Simulation summary

Ca2VPt3Si4 (space group P-4m2)
functional: r²SCAN
nearest neighbours (Pt–Si): 2.43 Å
nearest neighbours (V–Si): 2.49 Å
nearest neighbours (Ca–Si): 3.17 Å

CsLiMnCl6 (space group P312)
functional: r2SCAN+U+rVV10
nearest neighbours (Mn–Cl): 2.29 Å
nearest neighbours (Li–Cl): 2.50 Å
nearest neighbours (Cs–Cl): 3.41 Å

LaIn2Ga2 (space group I4/mmm)
functional: r²SCAN
nearest neighbours (Ga–Ga): 2.47 Å
nearest neighbours (In–Ga): 2.83 Å
nearest neighbours (La–Ga): 3.40 Å

Y3Zn2Ga (space group P4/mmm)
functional: r²SCAN
nearest neighbours (Y–Zn): 3.07 Å
nearest neighbours (Y–Ga): 3.10 Å

Cs3Sb2I6Cl3 (space group P-3m1)
functional: r2SCAN+rVV10
nearest neighbours (Sb–Cl): 2.86 Å
nearest neighbours (Sb–I): 2.87 Å
nearest neighbours (Cs–Cl): 3.79 Å
nearest neighbours (Cs–I): 3.99 Å

Ti2Nb3Cu2 (space group C2/m)
functional: r²SCAN
nearest neighbours (Cu–Cu): 2.61 Å
nearest neighbours (Ti–Cu): 2.63 Å
nearest neighbours (Nb–Cu): 2.64 Å
nearest neighbours (Nb–Nb): 2.74 Å

Ag3SiCl2F6 (space group C2/m)
functional: r²SCAN
nearest neighbours (Si–F): 1.68 Å
nearest neighbours (Ag–Cl): 2.45 Å

SrAl4S7 (space group Pmn2_1)
functional: r²SCAN
nearest neighbours (Al–S): 2.22 Å
nearest neighbours (Sr–S): 3.10 Å